Simulation summary

Ag3SO4F (space group P-43m), at 8 GPa by PBEsol+D3(BJ) (remark: without LO-TO splitting) => highest-frequency Γ mode without LO–TO splitting 1051 cm⁻¹
trigonal Li2RhO2F (space group P-3m1) by optB88-vdW => calculated electronic band gap 1.66 eV
trigonal Ga5Al3N6As2 (space group P3m1) by r2SCAN-L (remark: doubtful: it includes the strain energy of another functional's geometry) => enthalpy of formation -0.53 eV per atom
double perovskite barium zinc tungstate, +3.6% biaxial strain in the (110) plane, other dimensions held by HSE => wavenumber of the lowest-lying optical phonon at the Brillouin zone centre (negative if imaginary) -64.65 cm⁻¹
tetragonal AgCuCdSnTe4 (space group I-4), on the lattice of AgCuZnSnTe4 by MACE-MPA-0 (machine-learned potential) (remark: without LO-TO splitting) => highest-frequency Γ mode without LO–TO splitting 181 cm⁻¹
orthorhombic La2Ni8PtSi (space group Immm) by HSE => mean density of states in a window of roughly ±0.4 eV centred on EF 0.438 states/eV per atom
monoclinic ordered Sn0.5Si0.5C (space group Cm) by GGA-PBEsol => mean density of states in a window of roughly ±0.4 eV centred on EF 0.068 states/eV per atom, highest Γ-point phonon frequency of the simulation cell 989.9 cm⁻¹, ΔH_mix relative to SiC (Imm2) and SnC (Imm2) 83.67 meV/atom
tetragonal Nb2PtAu (space group I4/mmm) by GGA-PBEsol => C13 188.5 GPa, C33 348.0 GPa, C44 144.7 GPa, free-carrier plasma energy averaged over all directions 6.215 eV, ab-plane unscreened plasma frequency 6.451 eV, c-axis Drude plasma frequency 5.712 eV